Computed values

r2SCAN+rVV10 predicts that In$_2$Ga$_4$S$_9$ [Cmc2$_1$, #36] has a bulk elastic modulus of 41 GPa.
the study of doping limits (r2SCAN, against HSE06's band edges) predicts that wurtzite ZnO [P63mc] has a CBM energy minus n-type Fermi-level pinning energy of -1.92 eV and a VBM-referenced Fermi energy at the hole-doping limit of -0.02 eV.
DFT (r2SCAN) predicts that the (103) surface plane of FeRh (iron rhodium) [P4/nmm, #129] has a surface energy γ of 2.42 J m-2.
DFT (r2SCAN) gives the (110) surface plane of rutile magnesium fluoride [P4$_2$/mnm, #136] a valence band maximum below the vacuum level of 9.29 eV.